DFT results

We ran r²SCAN+rVV10 on the reaction Ge-O-H* + HfCl4 → Ge-O-HfCl3* + HCl (next cycle's ligand exchange; following O-H* + GeCl4 → O-GeCl3* + HCl and then O-GeCl3* + H2O → O-GeCl2(OH)* + HCl and then O-GeCl2(OH)* + H2O → O-GeCl(OH)2* + HCl and then O-GeCl(OH)2* + H2O → O-Ge(OH)3* + HCl; the grafted Ge is bonded to one O of the surface) on hydroxylated (101) surface of α-cristobalite SiO2, 4.9 OH nm⁻², all single silanols (1.63 nm² supercell) and found that its Bader charge of the reacting O atom at the transition state is -1.29 e, its Bader charge of the reacting H atom at the transition state is 0.48 e, its Bader charge of the reacting Hf atom at the transition state is 2.55 e and its Bader charge of the reacting Cl atom at the transition state is -0.47 e.